Co3GaAl2 (P4/mmm), (110) surface, 8.0 Å film
functional: PBEsol
specific surface energy: 2.20 J/m2

monoclinic Cu₂HgGeS₃Se (No. 8)
functional: HSE06
minimum distance between any two atoms: 2.245 angstrom